First-principles data

## ZrO2 (polar orthorhombic Pca2₁) doped with Nd on 6.25% of the cation sublattice and charge-balanced by vacancies on 1.56% of O sites, (001) film at 0% biaxial strain, one quasi-random Zr30Nd2O63 cell, single domain, axis 1 the long one and 3 along the polarization as counted from fluorite
r²SCAN+rVV10 results
clamped-ion piezoelectric constant e33: 0.61 C/m²
internal-strain part of the piezoelectric constant e33: -2.33 C/m²
clamped-ion elastic constant C33: 411 GPa